Computed values

With DFT-r2SCAN, we obtain for Ru$_2$SrP$_2$ (space group I4/mmm) a highest phonon frequency of 409 cm-1, a mean phonon frequency of 229 cm-1, a Debye temperature of the mean phonon frequency of 440 K, a widest phonon gap of 77 cm-1, a zero point energy of 42.6 meV/atom and an isochoric specific heat at 298 K of 0.314 J/(g K).
With DFT-r2SCAN, we obtain for K$_2$GeI$_6$O$_{18}$ (space group R$\bar{3}$) a highest phonon frequency of 833 cm-1, a highest longitudinal phonon frequency at gamma of 833 cm-1, a mean phonon frequency of 338 cm-1, a Debye temperature of the mean phonon frequency of 649 K, a widest phonon gap of 110 cm-1 and a zero point energy of 62.9 meV/atom.
Calculations on Nd$_2$O$_3$ (space group Ia$\bar{3}$) with DFT-r2SCAN yield a highest phonon frequency of 567 cm-1, a highest longitudinal phonon frequency at gamma of 567 cm-1, a mean phonon frequency of 282 cm-1, a Debye temperature of the mean phonon frequency of 541 K, a widest phonon gap of 37 cm-1 and a zero point energy of 52.4 meV/atom.
With DFT-r2SCAN, we obtain for SnNa$_8$P$_4$ (space group Fd$\bar{3}$m) a highest phonon frequency of 314 cm-1, a highest longitudinal phonon frequency at gamma of 314 cm-1, a mean phonon frequency of 165 cm-1, a Debye temperature of the mean phonon frequency of 316 K, a widest phonon gap of 26 cm-1 and a zero point energy of 30.6 meV/atom.